Calculated properties

With HSE06, we obtain for rhombohedral PtTa2Ti3 (space group R-3m) a volume of 16.8 Å³ per atom. With HSE06, we obtain for Ti (space group Ibam) a density of states within about 0.2 eV of the Fermi level of 0.400 states/eV per atom. Calculations on SrZn2Ge2 (space group P-3m1) (on the lattice of SrSn2Ge2) with HSE12 yield a density of states within about 0.2 eV of the Fermi level of 0.409 states/eV per atom. With PBEsol, we obtain for trigonal As2GaIn3N2 (space group P3m1) (remark: without LO-TO splitting) a highest zone-center phonon frequency of 518 cm⁻¹. Calculations on rhombohedral BiC2O6Sb (space group R3m) with rVV10 yield a mean electron effective mass of 0.39 electron masses. With mBEEF, we obtain for CsWBr6 (space group R-3m) (+1.5% biaxial strain in the (0001) plane) a volume of 37.8 Å³ per atom. With r2SCAN, we obtain for tetragonal Sn2W (space group I4/mcm) a formation energy of 0.27 eV per atom. Calculations on monoclinic Ge2STe3 (space group Cm) (with the lattice vectors of Si2STe3) with r2SCAN+D3(BJ) (remark: without LO-TO splitting) yield a highest zone-center phonon frequency of 393 cm⁻¹. Calculations on hexagonal Ca2I6Sr (space group P-62m) with WC (remark: without LO-TO splitting) yield a highest zone-center phonon frequency of 147 cm⁻¹. With PBEsol, we obtain for orthorhombic CuSSb (space group Pnma) a bulk modulus of 66 GPa. With r2SCAN0, we obtain for trigonal Al2GaN4Sc (space group P3m1) (uniaxial strain ε = +0.5% along [0001]) a calculated smallest direct gap of 5.297 eV. With GFN1-xTB (tight binding), we obtain for Be4Se3S (space group Amm2) a volume of 17.2 Å³ per atom. Calculations on monoclinic rubidium hydrosulfide (space group P21/m) ((010)-plane biaxial strain: +0.75%) with RS-DDH yield a calculated smallest direct gap of 5.812 eV. With r2SCAN, we obtain for monoclinic GaInSSe2 (space group Cc) ((010)-plane biaxial strain: -1.5%) a lowest optical phonon at the zone centre (negative if imaginary) of 50.11 cm⁻¹, a mean electronic relative permittivity of 6.409 and a long-wavelength refractive index (mean over directions) of 2.532. Calculations on tetragonal Ga5In2Sb7 (space group I-4m2) with PBEsol yield a volume of 30.2 Å³ per atom. Calculations on CsNaLi2Se2 (space group P4mm) with PET-MAD-S 1.6 (machine-learned potential) yield a formation energy of -1.34 eV per atom. Calculations on tetragonal BaNa2P2Sr (space group P-4m2) with HSE06 yield a calculated smallest direct gap of 2.027 eV. With rVV10, we obtain for trigonal MoS3TeW (space group P3m1) a lowest optical phonon at the zone centre (negative if imaginary) of 26.66 cm⁻¹. Calculations on tetragonal AsIn4PSb2 (space group P-4m2) with r2SCAN (remark: without LO-TO splitting) yield a highest zone-center phonon frequency of 283 cm⁻¹. With mBEEF, we obtain for tetragonal Mo2RuTi2 (space group I4/mmm) a formation energy of -0.48 eV per atom. Calculations on triclinic CuW (space group P-1) with r2SCAN yield a density of 14.75 g/cm³, a mean distance to the nearest neighbour of 2.583 Å, a lattice constant a of 2.662 Å, a lattice constant b of 4.844 Å, a lattice constant c of 5.028 Å and a mean distance from the Cu site to its 12 nearest neighbours of 2.704 Å. Calculations on Rb2AuLiSe2 (space group C2/m) with HSE06 yield a mean electron effective mass of 0.40 electron masses. With LDA, we obtain for SrRh2P2 (space group I4/mmm) (on the lattice of BaRh2P2) a calculated band gap of 0.00 eV. Calculations on wurtzite aluminum phosphide (space group P63mc) ((0001)-plane biaxial strain: +0.8%) with PET-OMat-S (machine-learned potential) yield a volume of 21.1 Å³ per atom.